Computed values

According to Boltzmann equation in the hybrid HSE06, ZnBeSe₂ (space group I-42d, tetragonal) has a share of the lattice thermal conductivity that is tunnelling between modes at 300 K by the Boltzmann equation in HSE06 of 0.93 %, a ratio of the best direction's lattice thermal conductivity to the worst's at 300 K by the Boltzmann equation in HSE06 of 1.02, a lattice thermal conductivity in its worst direction at 300 K by the Boltzmann equation in HSE06 of 17.90 W/(m K), a mean width of the phonons, as a share of their frequency, at 300 K by the Boltzmann equation in HSE06 of 0.53 %, a mean lattice thermal conductivity at 300 K by the Boltzmann equation in HSE06 of 18.01 W/(m K) and a mean lattice thermal conductivity in HSE06 at 300 K in grains of 20 nm of 3.54 W/(m K).
At the Boltzmann equation in the hybrid HSE06 level, MgZn₃S₄ (space group P3m1, trigonal) shows a share of the lattice thermal conductivity that is tunnelling between modes at 300 K by the Boltzmann equation in HSE06 of 0.67 %, a ratio of the best direction's lattice thermal conductivity to the worst's at 300 K by the Boltzmann equation in HSE06 of 1.46, a lattice thermal conductivity in its worst direction at 300 K by the Boltzmann equation in HSE06 of 14.27 W/(m K), a mean width of the phonons, as a share of their frequency, at 300 K by the Boltzmann equation in HSE06 of 1.53 % and a mean lattice thermal conductivity in HSE06 at 300 K of 18.6 W/(m K).
At the Boltzmann equation in the hybrid HSE06 level, InNb₃O₉ (space group P2₁, monoclinic) shows a share of the lattice thermal conductivity that is tunnelling between modes at 300 K by the Boltzmann equation in HSE06 of 51.03 %, a ratio of the lattice thermal conductivity in HSE06 at 300 K in the best direction to that in the worst of 1.35, a lattice thermal conductivity in HSE06 at 300 K in the worst direction of 1.32 W/(m K), a mean width of the phonons, as a share of their frequency, in HSE06 at 300 K of 5.2 % and a mean lattice thermal conductivity at 300 K by the Boltzmann equation in HSE06 of 1.62 W/(m K).
According to Boltzmann equation in the hybrid HSE06, Ca₂SF₂ (space group P-3m1, trigonal) has a share of the lattice thermal conductivity that is tunnelling between modes at 300 K by the Boltzmann equation in HSE06 of 6.19 %, a ratio of the lattice thermal conductivity in HSE06 at 300 K in the best direction to that in the worst of 1.29, a lattice thermal conductivity in HSE06 at 300 K in the worst direction of 4.71 W/(m K), a mean width of the phonons, as a share of their frequency, in HSE06 at 300 K of 3.0 % and a mean lattice thermal conductivity at 300 K by the Boltzmann equation in HSE06 of 5.16 W/(m K).
According to Boltzmann equation in the hybrid HSE06, stannite CuZn₂InS₄ has a share of the lattice thermal conductivity that is tunnelling between modes at 300 K by the Boltzmann equation in HSE06 of 1.06 %, a ratio of the best direction's lattice thermal conductivity to the worst's at 300 K by the Boltzmann equation in HSE06 of 1.01, a lattice thermal conductivity in its worst direction at 300 K by the Boltzmann equation in HSE06 of 13.41 W/(m K), a mean width of the phonons, as a share of their frequency, at 300 K by the Boltzmann equation in HSE06 of 1.94 % and a mean lattice thermal conductivity in HSE06 at 300 K of 13.45 W/(m K).
According to Boltzmann equation in the hybrid HSE06, Cd₂SeS (space group P3m1, trigonal) has a share of the lattice thermal conductivity that is tunnelling between modes at 300 K by the Boltzmann equation in HSE06 of 1.00 %, a ratio of the best direction's lattice thermal conductivity to the worst's at 300 K by the Boltzmann equation in HSE06 of 1.02, a lattice thermal conductivity in its worst direction at 300 K by the Boltzmann equation in HSE06 of 10.12 W/(m K), a mean width of the phonons, as a share of their frequency, at 300 K by the Boltzmann equation in HSE06 of 2.00 % and a mean lattice thermal conductivity in HSE06 at 300 K of 10.19 W/(m K).
At the Boltzmann equation in the hybrid HSE06 level, Sr₂LuPaO₆ (space group P2₁/c, monoclinic) shows a share of the lattice thermal conductivity that is tunnelling between modes at 300 K by the Boltzmann equation in HSE06 of 12.62 %, a ratio of the best direction's lattice thermal conductivity to the worst's at 300 K by the Boltzmann equation in HSE06 of 1.10, a lattice thermal conductivity in HSE06 at 300 K in the worst direction of 3.32 W/(m K), a mean width of the phonons, as a share of their frequency, at 300 K by the Boltzmann equation in HSE06 of 3.06 % and a mean lattice thermal conductivity at 300 K by the Boltzmann equation in HSE06 of 3.48 W/(m K).
According to Boltzmann equation in the hybrid HSE06, stannite Ag₂CdGeSe₄ has a share of the lattice thermal conductivity that is tunnelling between modes at 300 K by the Boltzmann equation in HSE06 of 13.47 %, a ratio of the best direction's lattice thermal conductivity to the worst's at 300 K by the Boltzmann equation in HSE06 of 1.10, a lattice thermal conductivity in its worst direction at 300 K by the Boltzmann equation in HSE06 of 0.86 W/(m K), a mean width of the phonons, as a share of their frequency, at 300 K by the Boltzmann equation in HSE06 of 6.07 % and a mean lattice thermal conductivity in HSE06 at 300 K of 0.90 W/(m K).
According to Boltzmann equation in the hybrid HSE06, RbMoSbO₆ (space group Ima2, orthorhombic) has a share of the lattice thermal conductivity that is tunnelling between modes at 300 K by the Boltzmann equation in HSE06 of 18.87 %, a ratio of the best direction's lattice thermal conductivity to the worst's at 300 K by the Boltzmann equation in HSE06 of 1.78, a lattice thermal conductivity in its worst direction at 300 K by the Boltzmann equation in HSE06 of 1.65 W/(m K), a mean width of the phonons, as a share of their frequency, at 300 K by the Boltzmann equation in HSE06 of 2.33 % and a mean lattice thermal conductivity in HSE06 at 300 K of 2.34 W/(m K).
According to Boltzmann equation in the hybrid HSE06, ilmenite-type MgGeO₃ (space group R-3, rhombohedral) has a share of the lattice thermal conductivity that is tunnelling between modes at 300 K by the Boltzmann equation in HSE06 of 2.35 %, a ratio of the best direction's lattice thermal conductivity to the worst's at 300 K by the Boltzmann equation in HSE06 of 1.29, a lattice thermal conductivity in its worst direction at 300 K by the Boltzmann equation in HSE06 of 13.68 W/(m K), a mean width of the phonons, as a share of their frequency, at 300 K by the Boltzmann equation in HSE06 of 1.21 % and a mean lattice thermal conductivity in HSE06 at 300 K of 16.3 W/(m K).
According to Boltzmann equation in the hybrid HSE06, MnGa₂O₄ (space group Imma, orthorhombic) has a share of the lattice thermal conductivity that is tunnelling between modes at 300 K by the Boltzmann equation in HSE06 of 2.97 % and a mean width of the phonons, as a share of their frequency, at 300 K by the Boltzmann equation in HSE06 of 2.03 %.
According to Boltzmann equation in the hybrid HSE06, GaVO₄ (space group Cmcm, orthorhombic) has a share of the lattice thermal conductivity that is tunnelling between modes at 300 K by the Boltzmann equation in HSE06 of 3.26 %, a ratio of the best direction's lattice thermal conductivity to the worst's at 300 K by the Boltzmann equation in HSE06 of 1.53, a lattice thermal conductivity in its worst direction at 300 K by the Boltzmann equation in HSE06 of 9.06 W/(m K), a mean width of the phonons, as a share of their frequency, at 300 K by the Boltzmann equation in HSE06 of 1.87 % and a mean lattice thermal conductivity in HSE06 at 300 K of 11.13 W/(m K).
According to Boltzmann equation in the hybrid HSE06, CuAl₃P₂Se₂ (space group P-4m2, tetragonal) has a share of the lattice thermal conductivity that is tunnelling between modes at 300 K by the Boltzmann equation in HSE06 of 1.17 %, a ratio of the best direction's lattice thermal conductivity to the worst's at 300 K by the Boltzmann equation in HSE06 of 2.57, a lattice thermal conductivity in its worst direction at 300 K by the Boltzmann equation in HSE06 of 4.23 W/(m K), a mean width of the phonons, as a share of their frequency, at 300 K by the Boltzmann equation in HSE06 of 1.10 % and a mean lattice thermal conductivity in HSE06 at 300 K of 8.67 W/(m K).
At the Boltzmann equation in the hybrid HSE06 level, Na₃WN₃ (space group Cc, monoclinic) shows a share of the lattice thermal conductivity that is tunnelling between modes at 300 K by the Boltzmann equation in HSE06 of 30.04 %, a ratio of the best direction's lattice thermal conductivity to the worst's at 300 K by the Boltzmann equation in HSE06 of 1.49, a lattice thermal conductivity in its worst direction at 300 K by the Boltzmann equation in HSE06 of 1.12 W/(m K), a mean width of the phonons, as a share of their frequency, at 300 K by the Boltzmann equation in HSE06 of 4.87 % and a mean lattice thermal conductivity in HSE06 at 300 K of 1.41 W/(m K).
At the Boltzmann equation in the hybrid HSE06 level, Cs2ThTe3 (space group C2/m) shows a share of the lattice thermal conductivity that is tunnelling between modes at 300 K by the Boltzmann equation in HSE06 of 27.09 %, a ratio of the best direction's lattice thermal conductivity to the worst's at 300 K by the Boltzmann equation in HSE06 of 1.51, a lattice thermal conductivity in HSE06 at 300 K in the worst direction of 0.318 W/(m K), a mean width of the phonons, as a share of their frequency, at 300 K by the Boltzmann equation in HSE06 of 5.50 % and a mean lattice thermal conductivity at 300 K by the Boltzmann equation in HSE06 of 0.39 W/(m K).
At the Boltzmann equation in the hybrid HSE06 level, Ho2CuS (space group Cmcm) shows a share of the lattice thermal conductivity that is tunnelling between modes at 300 K by the Boltzmann equation in HSE06 of 1.33 % and a mean width of the phonons, as a share of their frequency, at 300 K by the Boltzmann equation in HSE06 of 0.90 %.